Computed values

Al at the Σ3 (112)[1-10] symmetric tilt grain boundary (coherent twin) in bcc Mo, substituting for Mo, 2.74 solute atoms per nm²
functional: DFT (r2SCAN)
remark: the solute's site lies off the boundary plane
nearest-neighbor Al-Mo distance (shortest): 2.70 angstrom
aluminum solute charge by Bader partitioning: 1.01 e
solute-induced expansion normal to the boundary (relative to the clean boundary): -0.03 angstrom